Simulation summary

Crystal  Symmetry  System  Functional  Remark  Result
F at the bcc Mo Σ13 (510)[001] symmetric tilt boundary  -  1 solute atom per 0.76 nm²  r²SCAN  not checked against measurements  E_seg^FS (substitutional site in bulk Mo → most stable site on either fracture surface, negative = bound) -5.76 eV
Si2H6 on am-Al2O3 with a surface OH concentration of 7.2×10¹⁴ cm⁻²  -  molecular adsorption, coverage 0.90 nm⁻²  RPBE-D3//r2SCAN+rVV10  not checked against measurements; one small patch, and a learned potential made the glass; the surface is metastable, as it has a lower form  adsorbate binding energy Eb (more negative = stronger binding) -0.57 eV
the gas-phase ion-pair formation e⁻ + WCl5(OiPr) → WCl4(OiPr)⁺ + Cl⁻ + e⁻  -  -  ωB97M-V//ωB97X-D3(BJ)  not checked against measurements  thermodynamic threshold energy at 0 K 6.55 eV
amorphous phase of Ta3N5  -  one H2O molecule, most stable site in a single supercell, center 2.33 Å from the nearest unperturbed host atom, shortest guest–host distance d(H–N) = 2.20 Å  PBE0-D3(BJ) on r2SCAN+rVV10 geometries  not checked against measurements; a learned potential made the glass; for the intact gas, which may also react with the glass  binding energy of the dissolved species in the host (free gas as zero, negative if bound) -0.50 eV
I on Se's site in free-standing monolayer 1T-PtSe2  -  -  HSE  a hybrid suits the metal reservoir poorly; not checked against measurements  neutral formation energy referenced to solid I and solid Se 1.11 eV
aluminum nitride  No. 216  Si substituting for Al at an intrinsic stacking fault (ISF) on (111), charge state +1, relative to its bulk site on the lower-energy side of the polar fault  HSE06 on r2SCAN geometries (VASP)  not checked against measurements; uncertain by about 0.02 eV from the potential step across the fault  E_seg (hexagonal stacking, 0.3 Å from the fault midplane toward the cation face) 0.263 eV; relative energy of the site in a hexagonally stacked layer 2.2 Å from the fault centre towards the anion-terminated face 0.454 eV; site energy at 2.8 Å from the fault center toward the cation face (cubic stacking) 0.060 eV
Si(111), with one H on each top Si atom, then modified (added HCl: 5.2 per nm²)  -  recoil ejection of Cl from the surface, kick along the outward normal to the Cl atom, which has 1 Cl-Si bond to the surface and is outermost, 1.15 nm² cell at 0 K  RPBE on r2SCAN geometries  the same calculation in r2SCAN missed its lab check on differences between elements' cohesive energies  frozen-geometry removal energy E_rem of neutral Cl 4.21 eV
ZrO2 in the polar orthorhombic Pca2_1 structure with La replacing 12.5% and Ge replacing 6.25% of the cations, charge-balanced by vacancies on 3.12% of the O sites  -  fully relaxed, one Zr26La4Ge2O62 SQS, uniform shift-across (SA) switching path through Pbcm, O passing through the cation planes  r²SCAN  not checked against measurements; the polar phase is strongly distorted; a more distorted form of the stress-free polar phase is lower; includes an atom's hop to another site  polarization switching barrier 196.8 meV per formula unit; energy difference between the reversed and initial states at fixed dopant positions 33.6 meV per formula unit; ½ΔP on switching, c-axis component 73.5 μC/cm²
ruthenium  No. 225  under uniaxial tension along [111], all other stress components relaxed  r²SCAN  -  Young's modulus E in the linear elastic regime 610 GPa
wz-AlN:Be,Sn with 25% Be and 25% Sn as percentages of all cation sites  -  zero stress, one Al24Be12Sn12N48 special quasirandom structure (SQS)  r2SCAN+rVV10  -  unit-cell volume per cation site 21.52 Å^3; axial ratio c/a 1.600; ū (cell-averaged internal parameter) 0.3807
Sc(Me-amd) adsorbed on Sc/Si-terminated ScSi(010) (axes c < a < b)  -  Me-amd: N,N'-dimethylacetamidinate  rev-vdW-DF2  the program warned about an electronic state  length of the C–C bond in the adsorbed state 1.50 angstrom
a-InGaZnO4 (cooling rate 270 K/ps)  -  O atom (bonded to 1 In, 1 Ga and 1 Zn; 3.79 Å from the defect) at interstitial H (charge +1; as a hydroxyl; nearest metals Zn at 2.5 Å, In at 2.8 Å, In at 2.8 Å, Ga at 3.0 Å and In at 3.1 Å)  HSE06 on r2SCAN geometries  such values missed their lab check; a learned potential made the glass  ¹⁷O quadrupolar coupling constant C_Q 4.54 MHz
[Ge(C6H6O7)(OH)2(H2O)2] (solvent: water)  -  octahedral, singlet, ligand bound by 1 alcohol O and 1 carboxyl O, protonated at carboxyl O ×2; ligand, in any protonation state: citrate  ωB97M-V/SMD//B3LYP-D4 with 12 explicit outer waters  -  combined IAO charge of all outer-sphere H2O molecules 0.22 e
intermetallic SrHg2In2  No. 139  at the r2SCAN equilibrium geometry  HSE  -  average Fermi velocity 10.8 ×10⁵ m/s
gas-phase dissociative ionization e⁻ + GeCl3(SMe) → GeCl2(SMe)⁺ + Cl + 2 e⁻  -  -  PBE0-D3(BJ)//ωB97X-D3(BJ)  not checked against measurements  thermodynamic threshold energy at 0 K 11.38 eV
gaseous B(vinyl)2⁻  -  triplet, anion of: divinylboron  ωB97X-D3(BJ)  -  B–C interatomic distance (central atom to ligand) 1.460 angstrom; ∠C–B–C 178 °
reaction cyclo[CH(SiI)CHCHCHCH]* → cyclo[CH(Si)CHCHCHCH]* + I* on Si-terminated TiSi(210) (axes b < c < a)  -  -  harmonic transition-state theory on optB88-vdW//rev-vdW-DF2  the same calculation in rev-vdW-DF2 missed its lab check on barriers  decadic logarithm of the forward rate coefficient in s⁻¹ at 200 °C 3.4; decadic logarithm of the forward rate coefficient in s⁻¹ at 300 °C 4.8; decadic logarithm of the forward rate coefficient in s⁻¹ at 400 °C 5.9; log10 kb (s⁻¹ per site, unit coverages) at 300 °C 7.1
4H-silicon carbide  No. 186  carbon-site iron, 4H host, 1×10²⁰ cm⁻³ of uncharged defects, Fe shifted off the k-type C site, akin to an interstitial next to a vacancy  HSE06 (partly with r2SCAN force constants) + T-matrix and Boltzmann transport  the same calculation in r2SCAN missed its lab check; from a small supercell, whose images affect the defect strongly  avg. phonon-defect relaxation rate 1/τ_def (f = 2 THz) 0.62 ns⁻¹; avg. phonon-defect relaxation rate 1/τ_def (f = 3 THz) 5.4 ns⁻¹; avg. phonon-defect relaxation rate 1/τ_def (f = 4 THz) 100 ns⁻¹; avg. phonon-defect relaxation rate 1/τ_def (f = 6 THz) 210 ns⁻¹; avg. phonon-defect relaxation rate 1/τ_def (f = 8 THz) 150 ns⁻¹; avg. phonon-defect relaxation rate 1/τ_def (f = 12 THz) 150 ns⁻¹
zincblende aluminum arsenide  -  interstitial iron atom, 1×10^20 uncharged defects per cm³, each with 2 unpaired electrons  HSE06 (partly with r2SCAN force constants) + T-matrix and Boltzmann transport  the same calculation in r2SCAN missed its lab check; leaves out scattering by the defect's spin or reorientation  avg. phonon-defect relaxation rate 1/τ_def (f = 0.5 THz) 0.011 ns⁻¹; avg. phonon-defect relaxation rate 1/τ_def (f = 1 THz) 0.22 ns⁻¹; avg. phonon-defect relaxation rate 1/τ_def (f = 1.5 THz) 1.6 ns⁻¹; avg. phonon-defect relaxation rate 1/τ_def (f = 2 THz) 7.3 ns⁻¹; avg. phonon-defect relaxation rate 1/τ_def (f = 3 THz) 33 ns⁻¹; avg. phonon-defect relaxation rate 1/τ_def (f = 4 THz) 55 ns⁻¹
gas-phase reaction in which the acetylacetonate complex Ir(acac)(CO)2 oxidatively adds H2 to afford IrH2(acac)(CO)2  -  acac: acetylacetonate  PBE0-D3(BJ)//ωB97X-D3(BJ)  the same calculation in ωB97M-V missed its lab check on transition metals' reaction enthalpies  H(products) − H(reactants) at 298 K 1.5 kJ mol⁻¹
In-Ga-Zn oxide (amorphous, 5:1:6 metal atomic ratio)  -  O atom (bonded to 1 In and 3 Zn at 1.93 to 2.17 Å), melt-quench model no. 3, without defects  r2SCAN with semicore states  such values missed their lab check; a learned potential made the glass  ¹⁷O quadrupolar coupling constant C_Q -2.05 MHz
amorphous TiO2 surface bearing 4.1 OH groups per nm²  -  reaction O-H* + Ru(chd)(CO)3 → O-Ru(CO)3(chd·H)* (Ru(chd)(CO)3 = tricarbonyl(1,3-cyclohexadiene)ruthenium), simulation cell cross-section 1.46 nm²  HSE06-D3(BJ)//r2SCAN+rVV10  r2SCAN+rVV10 missed its lab check on barriers; one patch of a glass that a learned potential made  activation barrier relative to the adsorbed state 0.92 eV; saddle-point energy relative to the isolated reactants -0.20 eV
monoclinic HfO2(010) between Mo(110) electrodes  -  O atom (bonded to 4 Hf at 2.12 to 2.40 Å; 4.1 Å into the monoclinic HfO2(010) from the electrode's outer plane) in a stack  PBEsol ΔSCF on r2SCAN geometries  atoms' shifts narrowly missed their lab check; one small model of the interface; the oxide's binding energies are probably too high  O 1s binding energy relative to the Fermi level, calibrated to one measured line 531.17 eV
fluorite-type PtGa2  No. 225  -  GGA-PBEsol  not checked against measurements  squared Drude plasma energy 68.2 eV²
the gas-phase abstraction WH2Cp2 + Cl → WHCp2 + HCl  -  -  PW6B95-D3(BJ)//ωB97X-D3(BJ)  the same calculation in ωB97M-V missed its lab check on activation energies; the saddle lies below the separated products; strong spin-orbit coupling is left out  ΔH‡ (298 K, doublet path, vs. separated reactants) -135.8 kJ mol⁻¹
In-Ga-Zn oxide (amorphous, 3:2:1 metal atomic ratio)  -  O atom (bonded to 2 In, 1 Ga and 1 Zn; 3.20 Å from the defect) at interstitial H (charge +1; as a hydroxyl; nearest metals Ga at 2.4 Å, Zn at 2.5 Å, Ga at 3.1 Å, In at 3.2 Å and Zn at 3.7 Å)  r²SCAN  such values missed their lab check; a learned potential made the glass  ¹⁷O quadrupolar coupling constant C_Q 4.08 MHz; ηQ 0.76
*HCHO → *HCO + *H on CoSi2(111) (Si-terminated)  -  -  rev-vdW-DF2  -  dTS(C-H), breaking bond 1.57 angstrom; magnitude of the imaginary frequency at the transition state in the rigid-slab approximation 854 cm^-1; q_ads(TS), net Bader charge -1.24 e; zero-point energy contribution to the forward activation barrier -0.15 eV
clean GaAs(110)  -  O atom (bonded to H and C) of intact adsorbed acetic acid, adsorbed at an areal density of 0.74/nm²  r2SCAN ΔSCF on r2SCAN+rVV10 geometries  not checked against measurements; less sure, as electrons probably drifted into a level that the hole pulls down  ΔBE(O 1s) vs. O bonded to H and C in AcOH(g) -1.16 eV; final-state (screening) part of the O 1s shift (relative to O bonded to H and C in gaseous AcOH) -2.41 eV
aqueous equilibrium [Ce(H2O)9]⁴⁺ + NH3 ⇌ [Ce(NH3)(H2O)8]⁴⁺ + H2O  -  -  LC-ωPBE-D3(BJ)/SMD//B3LYP-D4 with no outer waters  the same calculation in ωB97M-V/SMD missed its lab check; the method's mean absolute error on like measurements is 8.8 log units  log10 of the association constant at 25 °C 4.0
substrate-free ZrO2 film with a thickness of 8 cation layers, cut parallel to the (101) plane of the polar Pca21 crystal  -  polar axis [001], H2O-covered surfaces (2 H2O/37 Å² each)  r2SCAN+rVV10  not checked against measurements; it may have no barrier to the lower form; only metastable  layer-averaged bond length for cation layer 1 (layer 1 at the positive polar face) 2.121 angstrom; layer-averaged bond length for cation layer 2 (layer 1 at the positive polar face) 2.134 angstrom; layer-averaged bond length for cation layer 3 (layer 1 at the positive polar face) 2.142 angstrom; layer-averaged bond length for cation layer 4 (layer 1 at the positive polar face) 2.136 angstrom; layer-averaged bond length for cation layer 5 (layer 1 at the positive polar face) 2.137 angstrom; layer-averaged bond length for cation layer 6 (layer 1 at the positive polar face) 2.138 angstrom
hydroxylated β-Ga2O3(010), with 5.8 terminal OH and 5.8 bridging OH per nm²  -  reaction O-H* + (O)2GaEt* → (O)3Ga* + C2H6 (later ligand exchange; following O-H* + GaEt3 → O-GaEt2* + C2H6 and then O-H* + O-GaEt2* → (O)2GaEt* + C2H6; the grafted Ga is bonded to two O and two OH of the surface), 1.37 nm² cell  ωB97M-V//r2SCAN+rVV10  not checked against measurements  ΔE to the non-interacting products (reaction energy) 0.66 eV; surface reaction energy excluding product desorption 0.29 eV; desorption energy of the volatile product 0.38 eV
polar o-HfO2 co-doped with cation-site La (3.12%) and anion-site F (1.56%)  -  zero stress, one Hf31LaO63F special quasirandom structure (SQS)  r2SCAN+rVV10  -  average Born effective charge of La 4.32 e; average Born effective charge of Hf 5.19 e; average Born effective charge of O -2.60 e; average Born effective charge of F -1.58 e